DFT results

MACE-MPA-0 (machine-learned potential) predicts that Zn6Se3Te2S (space group P1) has an enthalpy of formation of -0.5 eV per atom.
r2SCAN+D3(BJ) predicts that BiSbSeTe₂ (space group R3m) (remark: doubtful: it includes the strain energy of another functional's geometry) has an enthalpy of formation of -0.3 eV per atom.